Simulation summary

According to SCAN, Hf4Nb4Mo (I4/mmm) (+2.4% uniaxial strain along [100]) has a D(E) averaged from about 0.2 eV below to about 0.2 eV above E_F of 1.405 states/eV per atom.